Calculated properties

r2SCAN+rVV10 predicts that Al₃CdP₃Se (P3m1, #156) has a ρ_calc of 3.45 g cm⁻³, an energy relative to the most stable decomposition products of 38 meV per atom and a cohesive energy of the solid of 3.93 eV atom⁻¹.